r2SCAN run on CuAgSbO3 [Pc, monoclinic], at a pressure of 2.5 GPa finished: me* = 2.20 m_0
mBEEF run on CoPdB2 [Pmc21] finished: computed VBM–CBM gap = 0.00 eV
PBEsol run on Ruddlesden–Popper Sr3V2O7 (remark: doubtful) finished: average volume per atom = 12.1 Å³/atom
HSE12 run on Ta3Zr3VBi2 [P-62m, hexagonal] finished: average volume per atom = 20.5 Å³/atom
r2SCAN run on VMo2C2 [R-3m] finished: N(E) within ~0.2 eV of EF = 0.526 states/eV per atom
SOGGA run on Ti3Pd5 [P4/mmm, tetragonal], under uniaxial strain of -2.4% in the [100] direction finished: N(E) within ~0.2 eV of EF = 0.698 states/eV per atom, strain energy = 1.091 meV atom⁻¹, uniaxial stress (tension positive) = -0.463 GPa
PET-OMAD-S (machine-learned potential) run on LiNbIrTl [F-43m] finished: lowest optical phonon frequency at Γ (imaginary shown as negative) = 145.8 cm-1
r2SCAN run on Ni2Ru2Al5Si3 [Fmm2] finished: N(E) within ~0.4 eV of EF = 0.426 states/eV per atom
PBEsol run on La3Li2Ga2 [C2/m, monoclinic] finished: N(E) within ~0.2 eV of EF = 0.804 states/eV per atom
MACE-MPA-0 (machine-learned potential) run on ordered Cd0.75Hg0.25S0.5Se0.5 [R-3m, rhombohedral] (remark: without LO-TO splitting) finished: highest-frequency Γ mode without LO–TO splitting = 237 cm-1
MS-PBEl run on Ta3Fe2Cu [P4/mmm, tetragonal] finished: net magnetization = 0.35 μB/atom
HSE06 run on Hf3WCo2Ge3 [Amm2, orthorhombic] finished: computed VBM–CBM gap = 0.00 eV